At the LAK on r2SCAN geometries level, heavily doped Ge (Fd-3m) with Mn substituting for 1.56% of the host atoms (6.8×10²⁰ cm⁻³) (neutral dopants on a regular lattice, r2SCAN cell of the dopant-free crystal, SOC off, L valley used for the CBM) (remark: not checked against measurements; its carriers are neither clearly free nor bound) shows an energy of the conduction valley at Γ relative to the band edge (undoped host) of 0.032 eV, a change on doping in the energy of the conduction valley at Γ relative to the band edge of 0.008 eV, an energy of the conduction valley at 0.81 of the way from Γ to X relative to the band edge (undoped host) of 0.301 eV and a change on doping in the energy of the conduction valley at 0.81 of the way from Γ to X relative to the band edge of -0.060 eV.